Calculated properties

formula  symmetry  case  method  remark  result
InVSe4 (indium vanadium selenide)  #31  atomically thin sheet, 2 layers  LDA  -  N(E) within ~0.2 eV of E_F 0.515 states/eV per atom
fluorite-type Al2Cu  Fm-3m  (110) surface, 12.2 Å film  PBE  doubtful  N(E) within ~0.2 eV of E_F 0.343 states/eV per atom
face-centered tetragonal indium  -  -  PBEsol  -  N(E) within ~0.2 eV of E_F 0.440 states/eV per atom; average Fermi velocity 15.18 10⁵ m/s
Pd3B (palladium boride)  #62  (001) surface plane, 12.1 Å film  r2SCAN+rVV10  -  N(E) within ~0.2 eV of E_F 0.365 states/eV per atom
Nb2WMo2  R-3m  (0001) surface, 9.2 Å film  PBEsol  -  N(E) within ~0.2 eV of E_F 0.900 states/eV per atom
Ti-Co-Al compound Ti2Co3Al3  #160  -  r2SCAN  -  N(E) within ~0.2 eV of E_F 0.854 states/eV per atom; spin polarisation of the electronic states near the Fermi level -42.29 %; largest on-site spin moment 2.148 μ_B
Ti3CrN4 (titanium chromium nitride)  #12  (010) surface plane, 4.4 Å film  r2SCAN  -  N(E) within ~0.2 eV of E_F 0.379 states/eV per atom; spin polarisation of the electronic states near the Fermi level 18.30 %; largest on-site spin moment 2.004 μ_B
V3B2 (vanadium boride)  #127  (100) surface plane, 8.5 Å film  r2SCAN  -  N(E) within ~0.2 eV of E_F 0.625 states/eV per atom
Ag-Cu-Sn compound Ag2CuSn  #6  (010) surface plane, 11.5 Å film  r2SCAN  -  N(E) within ~0.2 eV of E_F 0.318 states/eV per atom
FeNiB2  Pmc21  (010) surface, 3.9 Å film  PBE  doubtful  N(E) within ~0.2 eV of E_F 1.123 states/eV per atom
tricopper antimonide (Cu3Sb)  -  thin (100)-oriented layer, about 9 Å thick, with Ag for the outermost Cu  PBE  -  N(E) within ~0.2 eV of E_F 0.307 states/eV per atom
iron(II) selenide (FeSe)  -  thin (10-10)-oriented layer, about 10 Å thick, with Te for the outermost Se  PBEsol  -  N(E) within ~0.2 eV of E_F 1.147 states/eV per atom; spin polarisation of the electronic states near the Fermi level -41.79 %; largest on-site spin moment 1.928 μ_B
Ta-Al compound TaAl  #187  -  WC  -  N(E) within ~0.2 eV of E_F 0.501 states/eV per atom; average Fermi velocity 5.781 10⁵ m/s
V-Zn-Al compound V2ZnAl  #123  -  PBE  -  N(E) within ~0.2 eV of E_F 0.719 states/eV per atom
HfTaTe4 (hafnium tantalum telluride)  #10  -  LDA  doubtful  N(E) within ~0.2 eV of E_F 0.541 states/eV per atom
C40 tantalum disilicide  #181  -  PBE  -  N(E) within ~0.2 eV of E_F 0.361 states/eV per atom